Calculated properties

1. 4H-SiC, complex formed by a Cl-on-C substitution and a Ti-on-Si substitution, 4H polytype, charge +1, spin 1, on the quasi-cubic site of C and the quasi-cubic site of Si, about Cs symmetry, nucleus: Si with 4 C at 1.89 to 1.90 Å and 1 Si at 2.62 Å, 5.75 Å from the atom with the most spin, mean of 2 alike: DD-PBE0 on HSE06 geometries (remark: the ground state is unsure; the isotropic part lacks core polarization) isotropic ²⁹Si hyperfine coupling a -8.71 MHz, axial ²⁹Si hyperfine coupling b (A∥ = a + 2b) -0.85 MHz
2. β-Si$_3$N$_4$ (P6$_3$/m), complex formed by an Al-on-Si substitution and a Hf-on-Si substitution, charge 0, spin 1/2, about Cs symmetry, nucleus: Si with 4 N at 1.69 to 1.77 Å, 3.39 Å from the atom with the most spin, mean of 2 alike: PBEsol on HSE06 geometries (remark: the isotropic part lacks core polarization) isotropic ²⁹Si hyperfine coupling a 4.46 MHz, axial ²⁹Si hyperfine coupling b (A∥ = a + 2b) -0.38 MHz
3. zircon-type HfSiO$_4$, complex formed by a F-on-O substitution and a Ti-on-Hf substitution, charge 0, spin 1/2, about Cs symmetry, nucleus: Si with 4 O at 1.62 to 1.63 Å, 3.45 Å from the atom with the most spin: DD-PBE0 on HSE06 geometries (remark: the isotropic part lacks core polarization) isotropic ²⁹Si hyperfine coupling a -5.35 MHz, axial ²⁹Si hyperfine coupling b (A∥ = a + 2b) -0.67 MHz
4. c-Si, Te-vacancy complex, charge 0, spin 1, about C3v symmetry, nucleus: Si with 4 Si at 2.36 Å, 3.95 Å from the atom with the most spin, mean of 3 alike: PBEsol on HSE06 geometries (remark: the ground state is unsure; the isotropic part lacks core polarization) isotropic ²⁹Si hyperfine coupling a -8.86 MHz, axial ²⁹Si hyperfine coupling b (A∥ = a + 2b) -1.47 MHz
5. m-HfO$_2$, complex formed by a Nb-on-Hf substitution and a Si-on-Hf substitution, charge -2, spin 1/2, about C1 symmetry, nucleus: Si with 3 O at 1.65 to 1.70 Å, part of the defect, 3.71 Å from the atom with the most spin: DD-PBE0 on HSE06 geometries (remark: may be spin-contaminated; the isotropic part lacks core polarization) isotropic ²⁹Si hyperfine coupling a 1665 MHz, axial ²⁹Si hyperfine coupling b (A∥ = a + 2b) 59.9 MHz
6. hafnium zirconium oxide (HfZrO$_4$) (Pc), complex formed by a Si-on-Hf substitution and a Si-on-Hf substitution, polar orthorhombic phase, Hf and Zr in alternate (001) planes, charge -1, spin 1/2, about C1 symmetry, nucleus: Si with 4 O at 1.66 to 1.70 Å, part of the defect, 3.55 Å from the atom with the most spin: DD-PBE0 on HSE06 geometries (remark: this charge is never the stable one; the isotropic part lacks core polarization) isotropic ²⁹Si hyperfine coupling a 0.38 MHz, axial ²⁹Si hyperfine coupling b (A∥ = a + 2b) -0.29 MHz
7. alpha-quartz SiO$_2$ (P3$_2$21), complex formed by a Ga-on-Si substitution and a K interstitial, charge +1, spin 1/2, about C1 symmetry, nucleus: Si with 4 O at 1.59 to 1.69 Å, 1.69 Å from the atom with the most spin: r²SCAN on HSE06 geometries (remark: HSE06, which gave the structure, may spread the hole too far; the isotropic part lacks core polarization) isotropic ²⁹Si hyperfine coupling a 26.2 MHz, axial ²⁹Si hyperfine coupling b (A∥ = a + 2b) -0.58 MHz
8. sinoite (Si$_2$N$_2$O), Cr-on-Si substitution, charge -1, spin 3/2, about C1 symmetry, nucleus: Si with 1 O at 1.64 Å and 3 N at 1.69 to 1.74 Å, 2.99 Å from the atom with the most spin: PBEsol on HSE06 geometries (remark: the isotropic part lacks core polarization) isotropic ²⁹Si hyperfine coupling a -11.2 MHz, axial ²⁹Si hyperfine coupling b (A∥ = a + 2b) -0.68 MHz
9. cubic GaP, complex formed by a Si-on-Ga substitution and a vacant Ga site, charge +1, spin 3/2, about Cs symmetry, nucleus: Si with 4 P at 2.26 to 2.29 Å, part of the defect, 5.97 Å from the atom with the most spin: HSE06 (remark: the ground state is unsure; the isotropic part lacks core polarization) isotropic ²⁹Si hyperfine coupling a -0.99 MHz, axial ²⁹Si hyperfine coupling b (A∥ = a + 2b) -0.46 MHz
10. zinc blende SiGe (F$\bar{4}$3m), Zn-on-Si substitution, an ordered alloy, charge 0, spin 1, about C3v symmetry, nucleus: Si with 4 Ge at 2.40 Å, 6.04 Å from the atom with the most spin, mean of 6 alike: PBEsol on HSE06 geometries (remark: probably depends on the cell's size; the isotropic part lacks core polarization) isotropic ²⁹Si hyperfine coupling a -1.42 MHz, axial ²⁹Si hyperfine coupling b (A∥ = a + 2b) -0.94 MHz
11. h-BN, complex formed by a C-on-B substitution and a Si-on-B substitution, at the measured lattice, charge +1, spin 1/2, about C1 symmetry, nucleus: Si with 3 N at 1.68 to 1.74 Å, part of the defect and with the most spin: PBEsol on HSE06 geometries (remark: the isotropic part lacks core polarization) isotropic ²⁹Si hyperfine coupling a -842 MHz, axial ²⁹Si hyperfine coupling b (A∥ = a + 2b) -55.9 MHz